DFT results

formula, system, functional, remark, nearest-neighbour distance from Rh [Å]
an extra Rh atom in amorphous GeSe, "charge +3, mean over cells' lowest sites", DFT-r2SCAN, this method missed its lab check; a learned potential made the glass, 2.35